DFT results

HSE06 predicts that Hf-site Al paired with Hf-site W in monoclinic hafnium oxide (P2₁/c) (charge -2, spin 3/2, about C1 symmetry, nucleus: W with 6 O at 2.02 to 2.23 Å, part of the defect and with the most spin) (remark: transition-metal guests' couplings missed their lab check; much of the isotropic part may be the PAW potential's error; the PAW potential made test molecules' isotropic parts too large; the orbital term is left out, and may be large; the isotropic part lacks core polarization; in a test radical the isotropic part was over 25% off the all-electron value) has a smallest-magnitude principal value of A(¹⁸³W) of -164 MHz, a ¹⁸³W hyperfine tensor principal value of intermediate magnitude of -168 MHz and a ¹⁸³W principal hyperfine coupling constant of largest magnitude of -170 MHz.